Bi$_6$LaCa (P4/mmm, no. 123), In$_{Bi}$ defect (next to 8 Bi and 4 Ca), 1 out of 24; LDA (remark: doubtful: it includes the strain energy of another functional's geometry); substitution energy E$_{sub}$: 0.0 eV
In$_2$AgSbTe$_2$ (Cm, no. 8), Ge$_{In}$ defect, 1 out of 12; PET-OMat-S (machine-learned potential); substitution energy E$_{sub}$: 0.9 eV